First-principles data

3C-silicon carbide, V_Si-mediated S_Si diffusion, q = 0, unpaired electrons: 2
functional: RPA+ on HSE06's orbitals
remark: HSE06's own value at that k-point differs by 0.31 eV from that with the cell's usual sampling, so the defect's levels disperse or its state differs; The program warned of lost_moment; this method missed its lab check
three-dimensional diffusion barrier: 4.89 eV

Ga2TeS2 (Cc), self-trapped electron
functional: r2SCAN+rVV10
remark: no self-trapped carrier was found
self-trapping energy: 0.00 eV

m-hafnium oxide, Hᵢ–Zr_Hf pair
functional: HSE06
binding energy (Fermi level at the host's own trapped hole's level, positive if bound): 0.00 eV
binding energy (Fermi level in the middle of the gap, positive if bound): 0.00 eV
binding energy (Fermi level at the conduction band minimum, positive if bound): -0.03 eV
binding energy (neutral pair from neutral constituents, positive if bound): 0.30 eV

As2Te2Se (R-3m), Te vacancy, in the growth that favours it most
functional: r2SCAN+rVV10 with HSE06 band edges
remark: further charges may be stable
defect formation enthalpy with the Fermi energy at midgap: 0.94 eV

tetragonal ZnBeTe₂ (102) (I4̄2d, tetragonal), outermost layer Te, subsurface Zn₂Be₂Te₂, from the bulk band edges
functional: r2SCAN+rVV10
ionization potential: 5.4 eV

Heusler Ni2NbGa (Fm-3m), (110) surface, ending in Ni2NbGa over Ni2NbGa
functional: r2SCAN
outward relaxation of surface Ni atoms relative to the slab center: -0.15 Å
outward relaxation of surface Nb atoms relative to the slab center: 0.05 Å
outward relaxation of surface Ga atoms relative to the slab center: -0.01 Å

CdZnSe2 (Cm), Zn on Cd's site, site 2a at 0 0 0, in the growth that favours it most
functional: r2SCAN+rVV10 with HSE06 band edges
defect formation enthalpy with the Fermi energy at midgap: 0.02 eV

triclinic Lu₃CuO₆ (001) (P1̄, triclinic), outermost layer half a layer of O, subsurface Cu and, on the other side, outermost layer half a layer of O, subsurface O and Lu
functional: r2SCAN
mean surface energy γ: 1.52 J m⁻²
half the trace of the mean surface stress tensor (tensile positive): -1.0 N/m